1. TiSi2 (space group Cmcm), I trapped at a vacancy of Si, the lowest of the inequivalent Si sites, I next to 4 Ti and 8 Si: r2SCAN+rVV10 on rescaled r2SCAN geometries (remark: not checked against measurements; the lowest interstitial has a host atom off its site, which may take a high barrier to reach; the small cell strains the interstitial, raising its energy; includes the vacancy's move to another kind of site) binding energy of interstitial I to the vacancy (positive if they attract, without zero-point energy) 5.32 eV, binding energy of interstitial I to the vacancy (positive if they attract, with zero-point energy from r2SCAN) 5.31 eV
2. orthorhombic RhSi (space group Pnma), one I atom captured by the Si monovacancy, I with 6 Rh and 4 Si neighbors: PBEsol on rescaled r2SCAN geometries (remark: not checked against measurements; the lowest interstitial has a host atom off its site, which may take a high barrier to reach; the small cell strains the interstitial, raising its energy) binding energy of interstitial I to the vacancy (positive if they attract, without zero-point energy) 5.55 eV, binding energy of interstitial I to the vacancy (positive if they attract, with zero-point energy from r2SCAN) 5.55 eV